formula, system, functional, EA [eV]
ullmannite-type BiIrSe, "(110) face, Bi termination above BiIrSe, from the bulk band edges", r2SCAN, 4.0